formula & space group & case & method & calculated lowest direct band-gap energy E$_{dir}$ [eV] \\
\hline
rhombohedral HgCdSeTe & R3m, no. 160 & (11-20) slab, 6.7 Å film & rev-vdW-DF2 & 0.874 \\
antifluorite dirubidium selenide & - & - & HSE06@PBE & 3.076 \\